With RPBE, we obtain for the (110) surface plane of tetragonal In2Ni (#140) a COOH adsorption energy using the revised PBE functional of Hammer, Hansen and Nørskov of 0.03 eV, a HCOO adsorption energy using the revised PBE functional of Hammer, Hansen and Nørskov of -0.90 eV and a difference in adsorption energies ΔΔE_ads(COOH − HCOO) at the RPBE level of 0.93 eV.